[rev-vdW-DF2] hydrogen-terminated silicon (100) 2×1 surface with one hydrogen atom on every dimer atom, ordered monolayer of the alkyne C14H26 (Si-H* + R-C≡CH → Si-CH=CHR*, R = dodecyl), 3.38 molecules/nm², 2 per cell (remark: not checked against measurements): energy change per molecule on reaction of the gas with the uncoated surface (negative if energy is released) = -2.96 eV, reaction energy per unit area relative to the uncoated surface and gas-phase molecules (negative = favorable) = -10.0 eV/nm²
[LAK with a full core hole on r²SCAN geometries] amorphous In-Ga-Zn oxide (In:Ga:Zn = 5:1:6), O atom (neighbours Zn at 1.95 Å (which has 4 O), Zn at 1.98 Å (4 O), Zn at 1.99 Å (3 O), Zn at 2.00 Å (4 O); 2.34 Å from the defect) at an O vacancy (charge 0; the missing O was bonded to 1 In and 3 Zn; nearest metals In at 1.5 Å, Zn at 1.8 Å, Zn at 1.9 Å, Zn at 2.6 Å and Zn at 3.0 Å), 1 eV broadening, energy scale calibrated to ZnO's measured peak (remark: such values missed their lab check; a learned potential made the glass): O K-edge absorption onset at a cross section of 0.25 Mb = 531.66 eV, O K-edge XAS centroid (528–548 eV) = 538.42 eV, photon energy of the 1st of 2 absorption maxima at the oxygen K edge = 535.9 eV, O K-edge NEXAFS peak energy (2nd peak out of 2) = 540.9 eV
[r²SCAN] substitutional W on the Ta site in amorphous Ru₃₇Ta₃₇N₂₆, averaged over sites (remark: a learned potential made the glass): Bader charge of W = 1.24 e, V_B(W) = 14.3 Å3, m_W = 0.0 Bohr magnetons, distance between W and the closest atom = 2.02 Å
[RPA+rSE@PBEsol//r²SCAN+rVV10] NH₃ bound to hydroxylated monoclinic ZrO₂(1̄11), areal density of bridging OH 4.5/nm², associative (non-dissociative) adsorption at 0.75 nm⁻² (remark: not checked against measurements; a bond of the surface opens): adsorbate binding energy E_b (more negative = stronger binding) = -1.19 eV
[RPBE] isolated Co(ads) on biaxially strained Ta(110) (ε = −1.5%, compressive) (remark: not checked against measurements; functionals disagree on its spin): activation energy for adatom hopping along the easiest direction = 0.496 eV
[r²SCAN-D4//ωB97X-D3(BJ)] ionizing electron–Rh(OAc)₂ collision in the gas phase that yields the Rh(OAc) cation, a neutral OAc fragment and 2 free electrons (remark: not checked against measurements): thermochemical threshold at 0 K = 11.72 eV
[r²SCAN] Cu(111)/bcc Ta(110) CSL heterointerface containing In, replacing one Cu atom 3.1 Å from the interface, one solute per 0.78 nm², 14:10 commensurate surface cells, twist angle 10.2°, in-plane strains of 3.1% and -2.7% in Ta (remark: not checked against measurements; an idealized interface, with no sites tried inside the Ta): energy change on moving the solute from a substitutional site in bulk Cu to the segregation site = -0.30 eV
[scalar-relativistic PBE0] single gas-phase pair of neutral Cr and Kr atoms, lowest state found, referenced to the free atoms (remark: not checked against measurements): interaction energy at a separation of 1.2 Å = 53.94 eV, interaction energy at a separation of 1.3 Å = 36.33 eV, interaction energy at a separation of 1.4 Å = 24.72 eV, interaction energy at a separation of 1.5 Å = 16.93 eV, interaction energy at a separation of 1.6 Å = 11.66 eV, interaction energy at a separation of 1.8 Å = 5.681 eV
[RPBE ΔSCF on r²SCAN+rVV10 geometries] bare (001) surface of C54-TiSi₂, surface Ti atom (bonded to H and 8 Si, and to Si of the adsorbate; 0.1 Å below the adsorbate-free surface's top heavy atom; one of 2 alike) beside reacted Si2H6 (split into 2 × SiH3 (on Si and Ti)), surface coverage 0.64 nm⁻² (remark: its lab check passed, but had no case like this; the thin slab distorts; the surface is metastable, as it has a lower form; its calibration, in a metal, may not carry over; other products may be lower): Ti 2p3/2 binding energy (referenced to the Fermi level, calibrated to one measured line) = 453.66 eV
[transition-state theory on optB88-vdW//r²SCAN+rVV10] amorphous TiO₂ surface bearing 4.1 OH groups per nm², reaction O-H* + HfCl4 → O-HfCl3* + HCl at a full inhibitor layer of aniline (bound by aniline + OH* → C6H6N* + H2O; 2.7 per nm²), surface cell area 1.46 nm², p = 10 Pa (remark: not checked against measurements; from a constrained structure, not a true saddle; one patch of a glass that a learned potential made; with estimated vibrations): log10 of the reaction probability per surface collision at 250 °C = 0.0
[r²SCAN+rVV10] hydroxylated alpha-Al₂O₃ (0001) surface with 15.3 bridging OH groups per square nanometre, reaction O-MoF5* + H2O → O-MoF4(OH)* + HF (co-reactant's ligand exchange; following O-H* + MoF6 → O-MoF5* + HF; the grafted Mo is bonded to one O of the surface), 1.37 nm² slab cell (remark: other bonds change too): zero-point vibrational contribution to the energy of reaction, from isolated reactants to isolated products = 0.00 eV
[ωB97M-V/C-PCM//B3LYP-D4 with no outer waters] exchange reaction H₂O₂ + [Ta(O₂)₂(OH)₂(H₂O)]⁻ ⇌ H₂O + [Ta(O₂)₃(H₂O)₂]⁻ in aq. solution, ligand, in any protonation state: peroxide (remark: not checked against measurements, and ωB97M-V/SMD's mean absolute error on binding constants is 8.1 log units): log K value for the reaction at 25 °C = -3.3
[r²SCAN+rVV10+SOC] Sb on S's site in free-standing monolayer 1T-HfS2 (remark: such values missed their lab check): double donor level (2+/+) above E_v = 0.22 eV, double donor level (2+/+) below E_c = 1.34 eV, absolute (+2/+1) transition level (vacuum level = 0) = -6.42 eV, donor level (+/0) above E_v = 0.74 eV, donor level (+/0) below E_c = 0.82 eV, absolute (+1/0) transition level (vacuum level = 0) = -5.90 eV
[DD-r²SCAN] beta-Ga2O3 in C2/m, Cl on O's site next to N on O's site, in its lowest form at each charge (remark: its two charges lie on unlike sites or axes; not checked against measurements): donor level (+/0) above E_v = 2.71 eV, linear pressure coefficient of ε(+1/0) − E_VBM = 3 meV/GPa, linear pressure coefficient of E_CBM − ε(+1/0) = 42 meV/GPa
[PBEsol + Boltzmann transport] IrNb in #51 (remark: the same calculation in r2SCAN missed its lab check; the lattice has imaginary phonons at 295 K in one or more functionals; the mean free path is too short for Boltzmann transport to be reliable): a-axis phonon-limited resistivity at 673 K = 100 μΩ·cm, electron-phonon resistivity at 673 K along [010] = 62.9 μΩ·cm, phonon-limited electrical resistivity along c at 673 K = 56.0 μΩ·cm, orientationally averaged phonon-limited resistivity at 673 K = 68.6 μΩ·cm
[LDA] GaN in the wurtzite structure, (0001) film, -3% biaxial strain, homogeneous polarization switching via the h-BN-like structure (remark: not checked against measurements): switching barrier E_b = 717.5 meV per formula unit